DFT results

PBEsol predicts that Ba3NiNb2O9 (space group P-3m1) (uniaxially strained by -0.75% along [11-20]) has a volume of 13.2 Å³/atom.
r²SCAN predicts that PbHOBr (space group P6_3mc) has a density of 6.242 g/cm³, a mean distance to the nearest neighbour of 1.834 Å, a lattice constant a of 4.206 Å, a lattice constant c of 10.56 Å and a mean distance from the Pb site to its 3 nearest neighbours of 2.514 Å. Experiment gives PbHOBr (rhombic (laurionite-type, bromolaurionite), Pnma) a density of 6.721 g/cm³ (single crystal, 292 K, printed as specific gravity).